Calculated properties

According to LAK on r2SCAN geometries, a Ga atom (bonded to 4 O at 1.82 to 1.87 Å) (the higher in coupling of 2 such) in low-density amorphous InGaZnO$_{4}$ (4.75 g/cm³) (defect-free, quenched sample 3) (remark: such values missed their lab check; a learned potential made the glass) has a ⁷¹Ga QCC (C_Q) of 9.6 MHz.